Calculated properties

Compound; Space group; Case; Functional; Remark; Defect formation energy [eV]
triclinic CdBiSb; P1; neutral antisite Bi on the Cd sublattice (site 2 of 2), 36-atom host supercell, chemical potentials taken from the elemental phases; DFT (LDA); doubtful: it includes the strain energy of another functional's geometry; -0.04
trigonal Ta₃Nb₂C₂N₃; P3m1; neutral N vacancy (next to 6 Ta), 40-atom host supercell, chemical potentials taken from the elemental phases; TM; doubtful: it includes the strain energy of another functional's geometry; 3.60
tetragonal La₂Pt₃AgSn₄; P4̄m2; neutral Pt vacancy (5-fold site), 30-atom host supercell, chemical potentials taken from the elemental phases; hybrid DFT (HSE06); doubtful: it includes the strain energy of another functional's geometry; 2.28
tetragonal ordered Mg₀.₅Zn₀.₅Rh; P4/mmm; neutral antisite Rh on the Mg sublattice, 32-atom host supercell, chemical potentials taken from the elemental phases; PET-OMAD-S (machine-learned potential); -; 1.24
monoclinic Cd₅ZnS₂Se₄; Cm; neutral antisite Se on the S sublattice (site 2 of 2), 36-atom host supercell, chemical potentials taken from the elemental phases; optB88-vdW; doubtful: it includes the strain energy of another functional's geometry; 0.39
rhombohedral SnGeSeTe; R3m; neutral antisite Te on the Sn sublattice, 28-atom host supercell, chemical potentials taken from the elemental phases; DFT (r2SCAN); -; 1.83
tetragonal ZrIrPt₂; P4/mmm; neutral Pt vacancy, 32-atom host supercell, chemical potentials taken from the elemental phases; PET-OMat-S (machine-learned potential); -; 2.51
monoclinic ScFe₅Ga₇; Cm; neutral Fe vacancy (next to 3 Fe and 7 Ga), 26-atom host supercell, chemical potentials taken from the elemental phases; r²SCAN+rVV10; doubtful: it includes the strain energy of another functional's geometry; 1.29
monoclinic Cu₂CdSnS₃Se; Cm; neutral S vacancy (site 1 of 2), 32-atom host supercell, chemical potentials taken from the elemental phases; hybrid DFT (HSE06); doubtful: it includes the strain energy of another functional's geometry; 1.62
triclinic WTiMo₂Te₈; P1; neutral antisite Ti on the Mo sublattice (site 1 of 2), 24-atom host supercell, chemical potentials taken from the elemental phases; DFT (r2SCAN); doubtful: it includes the strain energy of another functional's geometry; -0.66
TiMnIrGe; F-43m; neutral Ge-on-Ir antisite, 32-atom cell, from the pure elements; r²SCAN+rVV10; -; 3.76
rhombohedral Y₈Pt₃PSe₄; R3̄m; neutral antisite P on the Pt sublattice, 32-atom host supercell, chemical potentials taken from the elemental phases; DFT (r2SCAN); doubtful: it includes the strain energy of another functional's geometry; -1.57